Computed values

rubidium scandium telluride (RbSc5Te8) in C2/m; r2SCAN + spin-orbit coupling (remark: The undoped crystal's own electrons and holes change the coefficient by 10 μV/K or more up to 10¹⁹ per cm³ at 600 K and up to 10¹⁹ at 900 K, and the second set's often at heavier doping and lower temperature too. Those values hang on the gap, and on giving electrons and holes the same relaxation time. r2SCAN usually makes a gap too narrow. HSE06 gives these bands a gap of 0.71 eV); undoped conductivity σ divided by scattering time τ at 300 K 0.0019 ×10¹⁸ per Ω m s; undoped conductivity σ divided by scattering time τ at 600 K 0.18 ×10¹⁸ per Ω m s; undoped conductivity σ divided by scattering time τ at 900 K 0.99 ×10¹⁸ per Ω m s
3R-tungsten(IV) sulfide; HSE06 + spin-orbit coupling; σ_a/τ (undoped, 900 K) 0.0011 ×10¹⁸ per Ω m s; undoped electrical conductivity over relaxation time along the c axis at 900 K 0.00080 ×10¹⁸ per Ω m s
ScSbSe3 in P21/m; r2SCAN + spin-orbit coupling (remark: The undoped crystal's own electrons and holes change the coefficient by 10 μV/K or more up to 10¹⁸ per cm³ at 900 K, and the second set's often at heavier doping and lower temperature too. Those values hang on the gap, and on giving electrons and holes the same relaxation time. r2SCAN usually makes a gap too narrow. HSE06 gives these bands a gap of 1.08 eV); undoped conductivity σ divided by scattering time τ at 600 K 0.0033 ×10¹⁸ per Ω m s; undoped conductivity σ divided by scattering time τ at 900 K 0.064 ×10¹⁸ per Ω m s
ordered Sr3Sb0.5P1.5 in P21/m; r2SCAN + spin-orbit coupling (remark: The undoped crystal's own electrons and holes change the coefficient by 10 μV/K or more up to 10¹⁸ per cm³ at 900 K, and the second set's often at heavier doping and lower temperature too. Those values hang on the gap, and on giving electrons and holes the same relaxation time. r2SCAN usually makes a gap too narrow. HSE06 gives these bands a gap of 1.28 eV); undoped conductivity σ divided by scattering time τ at 600 K 0.00016 ×10¹⁸ per Ω m s; undoped conductivity σ divided by scattering time τ at 900 K 0.011 ×10¹⁸ per Ω m s
paracostibite (cobalt sulfoantimonide); r2SCAN + spin-orbit coupling (remark: The undoped crystal's own electrons and holes change the coefficient by 10 μV/K or more up to 10¹⁹ per cm³ at 600 K and up to 10²⁰ at 900 K, and the second set's often at heavier doping and lower temperature too. Those values, of which some even have their sign reversed, hang on the gap, and on giving electrons and holes the same relaxation time. r2SCAN usually makes a gap too narrow. HSE06 gives these bands a gap of 1.32 eV); σ_a/τ (undoped, 300 K) 2.1e-05 ×10¹⁸ per Ω m s; σ_a/τ (undoped, 600 K) 0.029 ×10¹⁸ per Ω m s; σ_a/τ (undoped, 900 K) 0.41 ×10¹⁸ per Ω m s; ratio of b-axis electrical conductivity to relaxation time at 300 K without doping 1.2e-05 ×10¹⁸ per Ω m s; ratio of b-axis electrical conductivity to relaxation time at 600 K without doping 0.021 ×10¹⁸ per Ω m s; ratio of b-axis electrical conductivity to relaxation time at 900 K without doping 0.32 ×10¹⁸ per Ω m s
erbium nickel arsenide (Er2NiAs2) in P63/mmc; r2SCAN + spin-orbit coupling (remark: The undoped crystal's own electrons and holes change the coefficient by 10 μV/K or more up to 10²¹ per cm³ at 300 K, up to 10²¹ at 600 K and up to 10²¹ at 900 K, and the second set's often at heavier doping and lower temperature too. Those values, of which some even have their sign reversed, hang on the overlap, and on giving electrons and holes the same relaxation time. r2SCAN can close a real gap. In the DFT code and without spin-orbit coupling, HSE06 gives these bands no gap); σ_a/τ (undoped, 300 K) 100 ×10¹⁸ per Ω m s; σ_a/τ (undoped, 600 K) 110 ×10¹⁸ per Ω m s; σ_a/τ (undoped, 900 K) 120 ×10¹⁸ per Ω m s; undoped electrical conductivity over relaxation time along the c axis at 300 K 58 ×10¹⁸ per Ω m s; undoped electrical conductivity over relaxation time along the c axis at 600 K 56 ×10¹⁸ per Ω m s; undoped electrical conductivity over relaxation time along the c axis at 900 K 54 ×10¹⁸ per Ω m s
sodium platinum carbide (Na2PtC2) in P-3m1; r2SCAN + spin-orbit coupling (remark: The undoped crystal's own electrons and holes change the coefficient by 10 μV/K or more up to 10¹⁹ per cm³ at 300 K, up to 10²⁰ at 600 K and up to 10²⁰ at 900 K, and the second set's often at heavier doping and lower temperature too. Those values, of which some even have their sign reversed, hang on the gap, and on giving electrons and holes the same relaxation time. r2SCAN usually makes a gap too narrow. HSE06 gives these bands a gap of 0.62 eV); undoped conductivity σ divided by scattering time τ at 300 K 0.25 ×10¹⁸ per Ω m s; undoped conductivity σ divided by scattering time τ at 600 K 3.1 ×10¹⁸ per Ω m s; undoped conductivity σ divided by scattering time τ at 900 K 8.8 ×10¹⁸ per Ω m s
AgLaSrTe2S in Cmcm; HSE06 + spin-orbit coupling; σ_a/τ (undoped, 900 K) 0.0017 ×10¹⁸ per Ω m s; ratio of b-axis electrical conductivity to relaxation time at 900 K without doping 0.00095 ×10¹⁸ per Ω m s; undoped electrical conductivity over relaxation time along the c axis at 900 K 0.00040 ×10¹⁸ per Ω m s
Cu2HgGeTeS3 in Cm; r2SCAN + spin-orbit coupling (remark: The undoped crystal's own electrons and holes change the coefficient by 10 μV/K or more up to 10¹⁸ per cm³ at 300 K, up to 10¹⁹ at 600 K and up to 10²⁰ at 900 K, and the second set's often at heavier doping and lower temperature too. Those values, of which some even have their sign reversed, hang on the gap, and on giving electrons and holes the same relaxation time. r2SCAN usually makes a gap too narrow. HSE06 gives these bands a gap of 0.80 eV); relaxation-time-normalized conductivity at 300 K (undoped, third-highest principal value) 0.031 ×10¹⁸ per Ω m s; relaxation-time-normalized conductivity at 600 K (undoped, third-highest principal value) 0.55 ×10¹⁸ per Ω m s; relaxation-time-normalized conductivity at 900 K (undoped, third-highest principal value) 1.9 ×10¹⁸ per Ω m s
beta-gallium sesquiselenide in Cc; r2SCAN + spin-orbit coupling; undoped conductivity σ divided by scattering time τ at 900 K 0.00032 ×10¹⁸ per Ω m s
CdAl4P4Se in R3m; r2SCAN + spin-orbit coupling; σ_a/τ (undoped, 900 K) 0.00016 ×10¹⁸ per Ω m s; undoped electrical conductivity over relaxation time along the c axis at 900 K 5.1e-05 ×10¹⁸ per Ω m s
barium titanium nitride (Ba5Ti2N6) in P-1; r2SCAN + spin-orbit coupling; intrinsic electrical conductivity in the most conductive direction divided by the relaxation time at 900 K 0.00016 ×10¹⁸ per Ω m s; relaxation-time-normalized conductivity at 900 K (undoped, second-highest principal value) 0.00014 ×10¹⁸ per Ω m s; relaxation-time-normalized conductivity at 900 K (undoped, third-highest principal value) 6.1e-05 ×10¹⁸ per Ω m s
lanthanum bismuth sulfide (LaBi3S6) in P21/m; r2SCAN + spin-orbit coupling (remark: The undoped crystal's own electrons and holes change the coefficient by 10 μV/K or more up to 10¹⁸ per cm³ at 900 K, and the second set's often at heavier doping and lower temperature too. Those values hang on the gap, and on giving electrons and holes the same relaxation time. r2SCAN usually makes a gap too narrow. HSE06 gives these bands a gap of 1.32 eV); undoped conductivity σ divided by scattering time τ at 600 K 0.00037 ×10¹⁸ per Ω m s; undoped conductivity σ divided by scattering time τ at 900 K 0.016 ×10¹⁸ per Ω m s
SnCdCu2Se2S2 in C2; r2SCAN + spin-orbit coupling (remark: The undoped crystal's own electrons and holes change the coefficient by 10 μV/K or more up to 10¹⁹ per cm³ at 300 K, up to 10²⁰ at 600 K and up to 10²⁰ at 900 K, and the second set's often at heavier doping and lower temperature too. Those values, of which some even have their sign reversed, hang on the gap, and on giving electrons and holes the same relaxation time. r2SCAN usually makes a gap too narrow. HSE06 gives these bands a gap of 0.83 eV); intrinsic electrical conductivity in the most conductive direction divided by the relaxation time at 300 K 0.16 ×10¹⁸ per Ω m s; intrinsic electrical conductivity in the most conductive direction divided by the relaxation time at 600 K 1.1 ×10¹⁸ per Ω m s; intrinsic electrical conductivity in the most conductive direction divided by the relaxation time at 900 K 2.5 ×10¹⁸ per Ω m s; relaxation-time-normalized conductivity at 300 K (undoped, second-highest principal value) 0.13 ×10¹⁸ per Ω m s; relaxation-time-normalized conductivity at 600 K (undoped, second-highest principal value) 0.89 ×10¹⁸ per Ω m s; relaxation-time-normalized conductivity at 900 K (undoped, second-highest principal value) 2.2 ×10¹⁸ per Ω m s
zirconium cobalt phosphide (ZrCoP) in Pnma; HSE06 + spin-orbit coupling; undoped electrical conductivity over relaxation time along the c axis at 300 K 17 ×10¹⁸ per Ω m s; undoped electrical conductivity over relaxation time along the c axis at 600 K 25 ×10¹⁸ per Ω m s; undoped electrical conductivity over relaxation time along the c axis at 900 K 33 ×10¹⁸ per Ω m s
niobium hemicarbide in P-3m1; r2SCAN + spin-orbit coupling (remark: The undoped crystal's own electrons and holes change the coefficient by 10 μV/K or more up to 10²¹ per cm³ at 300 K, up to 10²¹ at 600 K and up to 10²¹ at 900 K, and the second set's often at heavier doping and lower temperature too. Those values, of which some even have their sign reversed, hang on the overlap, and on giving electrons and holes the same relaxation time. r2SCAN can close a real gap. HSE06 gives these bands no gap); undoped conductivity σ divided by scattering time τ at 300 K 180 ×10¹⁸ per Ω m s; undoped conductivity σ divided by scattering time τ at 600 K 190 ×10¹⁸ per Ω m s; undoped conductivity σ divided by scattering time τ at 900 K 210 ×10¹⁸ per Ω m s